First-principles data

r²SCAN run on Co3Ni [P4/mmm, #123] finished: formation energy = 0.01 eV/atom
r²SCAN run on MgPd14Ag [Amm2, #38] finished: formation energy = -0.11 eV/atom
r²SCAN+rVV10 run on CaInTe2 [P4/mmm, #123] finished: formation energy = -1.12 eV/atom
r²SCAN run on Co2Ir [Pnma, #62] finished: formation energy = 0.05 eV/atom
r²SCAN run on Hf3NbFe8 [R3m, #160] finished: formation energy = -0.19 eV/atom
r²SCAN run on Rb2PdF5 [P4/mmm, #123] finished: formation energy = -2.35 eV/atom
r²SCAN+U run on MgNiGe2O6 [C2/c, #15] finished: formation energy = -2.01 eV/atom
r²SCAN run on La5Zn2Si [I4/mcm] finished: formation energy = -0.36 eV/atom